Simulation summary

With r2SCAN+SOC, we obtain for WP2 (C2/m) a DOS within ~0.4 eV of EF of 0.297 states/eV per atom.
Calculations on Pd3Ag5Pt2Nb2 (Cm) with SCAN+rVV10 yield a DOS within ~0.4 eV of EF of 0.555 states/eV per atom.
Calculations on a neutral Hf-on-Zr antisite in AgZrHf2N (P4/mmm) (30-atom cell) with vdW-DF2 yield a DOS within ~0.4 eV of EF of 0.583 states/eV per atom.
With DFT (r2SCAN), we obtain for Ga replacing Ge in Ru2ScGe2 (I4/mmm) (25% Ga) a DOS within ~0.4 eV of EF of 0.514 states/eV per atom.
With r2SCAN+rVV10, we obtain for a neutral Ni vacancy (site 3 of 3) in Ca2Ni3P4 (P-4m2) (36-atom cell) a DOS within ~0.4 eV of EF of 0.471 states/eV per atom.
With rev-vdW-DF2, we obtain for Sb replacing Au in A15 AuTa3 (Pm-3n) (1 in 16) a DOS within ~0.4 eV of EF of 1.076 states/eV per atom.
Calculations on Ga replacing B in aluminum diboride (AlB2) (P6/mmm) (1 in 48) with DFT (r2SCAN) yield a DOS within ~0.4 eV of EF of 0.122 states/eV per atom.
Calculations on Hf7TiC6N2 (Cm) with WC yield a DOS within ~0.4 eV of EF of 0.154 states/eV per atom.
With DFT-PBEsol, we obtain for Mg replacing Sc (site 1 of 2) in CuSc8C4 (P-1) (1 in 16) (remark: doubtful: it relaxed to a cell whose proportions differ from the given one's by over 8%) a DOS within ~0.4 eV of EF of 0.740 states/eV per atom.
With HISS, we obtain for CoYGe (P4/nmm) a DOS within ~0.4 eV of EF of 0.275 states/eV per atom.
Calculations on a neutral Sb-on-Zr antisite (5-fold site) in Zr5Sb3 (P63/mcm) (48-atom cell) with SCAN+rVV10 yield a DOS within ~0.4 eV of EF of 0.662 states/eV per atom.
With v2-sregTM, we obtain for I replacing Te in SnCu2MgTe4 (P-42m) (1 in 16) (remark: doubtful: the average over energy may be far from the value at the Fermi level itself, and can even change the other way) a DOS within ~0.4 eV of EF of 0.165 states/eV per atom.
Calculations on MoAl (Fd-3m) with DFT-PBEsol (remark: doubtful: the average over energy may be far from the value at the Fermi level itself, and can even change the other way) yield a DOS within ~0.4 eV of EF of 0.357 states/eV per atom.
Calculations on B replacing C in Rh6Mg2C (Fm-3m) (1 in 4) with DFT (r2SCAN) yield a DOS within ~0.4 eV of EF of 0.723 states/eV per atom.
With DFT-PBEsol, we obtain for a neutral Sr vacancy defect in Cu3SrO4 (Cmmm) (32-atom cell) (remark: doubtful: the moment doesn't fit the electron count, so bands are partly filled on this k-mesh) a DOS within ~0.4 eV of EF of 0.401 states/eV per atom, a spin polarisation of the electronic states near the Fermi level of 3.43 %, a net spin magnetisation per cell of 1.035 μB and a largest local spin magnetic moment μ_spin of 0.185 μB.
With hybrid DFT (HSE06), we obtain for a neutral Co-on-Nb antisite (next to 5 Al, 7 Co and 4 Nb) in AlCoNb (Amm2) (36-atom cell) a DOS within ~0.4 eV of EF of 0.340 states/eV per atom, a spin polarisation of the electronic states near the Fermi level of -4.55 %, a net spin magnetisation per cell of 23.13 μB and a largest local spin magnetic moment μ_spin of 1.987 μB.